Calculated properties

Formula & Space group & Case & Method & Remark & Result \\
\hline
Zn₄Bi₃Sb & P6̄m2 & - & PBEsol & - & density 8.973 g/cm³; mean distance to the nearest neighbour 2.754 Å; lattice constant a 4.541 Å; lattice constant c 10.47 Å; mean distance from the Zn site to its 8 nearest neighbours 2.852 Å \\
Li3Au & Fm-3m & - & LDA & without LO-TO splitting & highest zone-center phonon 392 cm⁻¹ \\
wurtzite MgO & P6₃mc & - & PET-OMAD-S (machine-learned potential) & - & lowest optical phonon at the zone centre (negative if imaginary) 185.1 cm⁻¹ \\
GeSi7 & P-43m & -1.5% biaxial strain in the (001) plane & GFN1-xTB (tight binding) & without LO-TO splitting & highest zone-center phonon 453 cm⁻¹ \\